Calculated properties

Crystal	Symmetry	System	Functional	a [Å]	c [Å]	⟨dNN⟩ (dopant site, 4-fold coordination) [Å]	Change in average atomic volume [%]
rhombohedral gallium aluminum arsenide Ga4AlAs5	R3m	Sn substituting for Ga (site 4 of 4), 1 in 16	DFT (PBE)	4.111	50.01	2.649	2.054